DFT results

amorphous oxide of In and Zn in the atomic ratio 1:5, Zn atom (bonded to 4 O; 3.94 Å from the defect) at an O vacancy holding one H (charge +1; as H on metal; the missing O was bonded to 4 Zn; nearest metals Zn at 1.9 Å, Zn at 2.0 Å, Zn at 2.2 Å, Zn at 2.3 Å and Zn at 2.7 Å) by DFT (r2SCAN) (remark: not checked against measurements; a learned potential made the glass; without the cell's charged background, about 0.2 eV higher per unit of positive charge; with the core hole its sign may differ) -> initial-state ΔBE(Zn 1s) vs. the Zn mean in the defect-free film 0.49 eV, initial-state ΔBE(Zn 1s) vs. the same atom without the defect 0.13 eV
Al(acac)(CH3) adsorbed on Al-terminated Ni2Al3(10-11), acac: acetylacetonate by rev-vdW-DF2 -> adsorbate net charge from Bader charge analysis -1.53 e, adsorption-induced work function shift Δφ for a surface area of 1.21 nm² per adsorbate -0.18 eV, wavenumber of the stiffest harmonic adsorbate mode 3060 1/cm
Al(CH3)2Cl* → Al(CH3)Cl* + CH3* step on a mixed Al/Sc-terminated Al3Sc(111) slab carrying 4.3 co-adsorbed N(CH3)2 per nm², A = 1.16 nm² by harmonic transition-state theory on r2SCAN+rVV10//rev-vdW-DF2 (remark: the same calculation in rev-vdW-DF2 missed its lab check on clean surfaces' barriers; the surface itself rearranges; the layer rearranges into a higher form than its reference, and a lower one may exist; an adsorbed state may be short-lived; the saddle has no imaginary mode on a rigid slab; may be too fast, as any rise to the separated fragments isn't counted) -> log10 of the rate constant of the forward reaction in s⁻¹ at 200 °C -10.7, log10 of the rate constant of the forward reaction in s⁻¹ at 300 °C -6.8, log10 of the rate constant of the forward reaction in s⁻¹ at 400 °C -4.1
MgO, substitutional chromium on the magnesium site (Cr(Mg)), charge 0, spin 2, about D4h symmetry, nucleus: Mg with 6 O at 2.05 to 2.11 Å, 4.23 Å from the atom with the most spin, mean of 4 alike by hybrid DFT (HSE06) -> e²qQ/h for ²⁵Mg -3.10 MHz, η 0.12, integrated spin magnetization in the atom's Voronoi volume 0.003 electrons, s-projected spin magnetization within the atom's PAW sphere 0.001 electrons
atomic Cl on tetragonal-phase MoSi2(112), Si termination, precovered by 1.8 C6H6 groups per nm², A = 1.65 nm² by rev-vdW-DF2 (remark: an adsorbed state may be short-lived) -> shortest adsorbate-to-substrate Cl–Si bond distance 2.15 Å
amorphous HfO2 film on amorphous InGaZnO4, model's 45 O atoms bonded to three Hf in the amorphous HfO2 in a stack by PBEsol on HSE06 geometries (remark: atoms' shifts narrowly missed their lab check; one small model of the interface) -> average initial-state binding-energy shift ΔEB of the O 1s level from its mean in the interior of the amorphous HfO2 0.02 eV, minimum O 1s binding energy shift without final-state screening, measured from the average line inside the amorphous HfO2 -0.54 eV, highest initial-state O 1s binding energy shift with respect to the average inside the a-HfO2 0.56 eV
amorphous oxide of Ga and Zn in the atomic ratio 2:1, O atom (bonded to 2 Ga and 1 Zn; 2.18 Å from the defect) at interstitial H (charge +1; as a hydroxyl; nearest metals Zn at 2.3 Å, Ga at 2.4 Å, Zn at 2.8 Å, Ga at 3.0 Å and Ga at 3.1 Å) by HSE06 on r2SCAN geometries (remark: such values missed their lab check; a learned potential made the glass; the sign means little, as η is near 1) -> ¹⁷O quadrupole coupling constant (C_Q) 4.45 MHz
gas-phase reaction WOCl4 + CH3SH → WO(CH3S)Cl3 + HCl by r2SCAN-D4//ωB97X-D3(BJ) (remark: the same calculation in ωB97M-V missed its lab check on activation energies; the saddle lies below the separated products) -> Δ‡H at 298 K (singlet PES, referenced to separated reactants) 3.3 kJ mol⁻¹
Pt at the (11-21)[1-100] symmetric tilt grain boundary of hcp Ru, areal solute density 1/0.84 nm⁻² by DFT-PBEsol (remark: the same calculation in r2SCAN missed its lab check) -> solute segregation energy to the lowest-energy site from a substitutional site in bulk Ru (negative if bound) -0.13 eV
T-phase (P42/nmc) HfO2 (001) film with 6 layers of metal ions and vacuum on both sides, indexed in a 3.6 × 3.6 × 5.2 Å basis, double-sided NH3 adsorption, 1 per side per 25 Å² cell by r2SCAN+rVV10 (remark: not checked against measurements; the film left that phase as it relaxed, and what it became depends on the search) -> mean bond length of surface oxygen with 4 cation neighbours 2.21 Å, ⟨q_Bader⟩ of surface O_4c -1.35 e
fivefold site of FeF3(01-12), reaction Fe* + 3 F* + 3 SiCl4(g) → Fe vacancy + FeCl3(g) + 3 SiFCl3(g) at a top Fe atom (originally bonded to 5 F), cell area 1.33 nm² by HSE06-D3(BJ)//r2SCAN+rVV10 (remark: r2SCAN+rVV10 missed its lab check on which materials etch) -> energy of the overall reaction per atom removed 2.00 eV
In2O3 with an amorphous structure, reaction In-O + NH3 → In-NH2 + H-O of one molecule with one In-O bond, one typical reaction site, bond length 2.16 Å, first shell of the attacked In: 6 O, of the leaving O: 4 In at 100°, 110° and 127° to the bond by r2SCAN+rVV10 (remark: barely checked against measurements; a learned potential made the glass; other bonds change too; probably about 0.2 eV too low, to judge by coupled cluster on molecules; the search is unsure in glasses with a metal) -> energy of the transition state with respect to the separated reactants (free molecule and glass) 2.60 eV